Simulation summary

formula, symmetry, theory, result, observed
kesterite SnBeCu2S4, -, the Bethe-Salpeter equation for an X-ray absorption spectrum (on r²SCAN's bands), BSE absorption cross-section at the first Be K-edge peak 8.40 Mb, -
AlInCu2TeS3, P1, DFT (r2SCAN), crystallographic density Dx 4.71 g/cm³; energy relative to competing phases 75 meV atom⁻¹; cohesive energy 3.77 eV/atom, -
half-Heusler SnRhTa, -, r²SCAN+rVV10, shear modulus of elasticity 78 GPa; modulus of elasticity 205 GPa, -
BiNaTe2, R-3m, DFT (r2SCAN), enthalpy of formation -0.65 eV/atom, -
Ti5Si2N3, R-3m, DFT (r2SCAN), enthalpy of formation -1.44 eV/atom, -
HfSrSb2, R-3m, "r²SCAN+rVV10, from the optical spectrum", plasma frequency of the Drude term 2.34 eV, -
HfTe4, P4/mcc, r²SCAN+rVV10, enthalpy of formation -0.58 eV/atom, -
PbTl4Se3, I4/mcm, r²SCAN+rVV10, crystallographic density Dx 9.27 g/cm³; energy relative to competing phases 8 meV atom⁻¹; cohesive energy 3.06 eV/atom, "PbTl4Se3 (tetragonal, P4/ncc): density 9.05 g/cm³ (experimental density)"
(103) Cu2YSi2 surface, I4/mmm, DFT (PBEsol), work function Φ 4.21 eV, -
Sc3P2Te, P63/mmc, DFT (r2SCAN), ρ(300 K) 18.6 micro-ohm cm, -
Fe8CoZn3O16, P-4m2, "r²SCAN, at 300 K with vibrations", equilibrium volume at 300 K (r2SCAN + phonons) 10.76 A^3/atom, -
NbSi, Pnma, DFT (r2SCAN), magnetization M 0.00 Bohr magnetons per atom, -